First-principles data

With r²SCAN, we obtain for monoclinic NbP$_4$O$_{12}$ (C2/c, no. 15) a mean onsite force constant of the niobium atoms of 445 N/m, a mean onsite force constant of the phosphorus atoms of 1017 N/m and a mean onsite force constant of the oxygen atoms of 395 N/m.